Computed values

1. IrPdSi (F-43m, no. 216), neutral H_i, 48-atom cell, from the pure elements: MACE-MPA-0 (machine-learned potential) ΔEf 0.5 eV
2. SrY3Zn4 (P4/mmm, no. 123), neutral Va_Y (site 3 of 3), 32-atom cell, from the pure elements: PBEsol ΔEf 2.1 eV
3. ordered HfS0.5Se1.25Te0.25 (P3m1, no. 156), neutral Va_S (site 1 of 2), 48-atom cell, from the pure elements: r2SCAN (remark: doubtful: it includes the strain energy of another functional's geometry) ΔEf 4.7 eV
4. zinc-blende BePo (F-43m), neutral Be vacancy, 32-atom cell, Be-rich: r2SCAN ΔEf 1.4 eV
5. ordered MoSSe0.75Te0.25 (Cm, no. 8), neutral Te_i, 24-atom cell, from the pure elements: r2SCAN+D3(BJ) ΔEf 2.9 eV
6. TiCu2Al (P63/mmc), neutral Cu vacancy, 32-atom cell, from the pure elements: rev-vdW-DF2 (remark: doubtful: it includes the strain energy of another functional's geometry) ΔEf 1.3 eV
7. LaMgNO (Pmc2_1, no. 26), neutral Va_N, 32-atom cell, from the pure elements: r2SCAN ΔEf 2.8 eV
8. Ag2MoPd9 (P4/mmm, no. 123), neutral O_i, 24-atom cell, from the pure elements: r2SCAN ΔEf 0.0 eV
9. Ir5SrZn7 (C2, no. 5), neutral Va_Zn (next to 4 Ir, 1 Sr and 5 Zn), 26-atom cell, from the pure elements: HSE06 (remark: doubtful: it includes the strain energy of another functional's geometry) ΔEf 1.4 eV
10. LaCuZnGa2 (I-4m2), neutral Cu-on-Ga antisite, 25-atom cell, from the pure elements: r2SCAN+SOC (remark: doubtful: it includes the strain energy of another functional's geometry) ΔEf 1.1 eV
11. Ca5Mg4Al (P4/mmm), neutral Ca-on-Al antisite, 40-atom cell, from the pure elements: PBEsol ΔEf 0.6 eV
12. sodium metagermanate (Na2GeO3) (Cm, no. 8), neutral O_i, 36-atom cell, from the pure elements: PBEsol+D3(BJ) (remark: doubtful: it includes the strain energy of another functional's geometry) ΔEf 1.4 eV
13. TiTaMo4 (Cmmm), neutral Ta-on-Ti antisite, 36-atom cell, from the pure elements: PBEsol ΔEf 0.0 eV
14. Ca3YHf2As6 (C2/m), neutral Ca vacancy (site 2 of 2), 36-atom cell, from the pure elements: HSE06 (remark: doubtful: it includes the strain energy of another functional's geometry) ΔEf 5.1 eV
15. Al8La3Sr (Cm, no. 8), neutral La_Al (site 1 of 4), 36-atom cell, from the pure elements: PBEsol ΔEf 1.7 eV
16. Fe3GaSn2 (P6/mmm), neutral Sn-on-Ga antisite, 36-atom cell, from the pure elements: LDA (remark: doubtful: it includes the strain energy of another functional's geometry) ΔEf -0.2 eV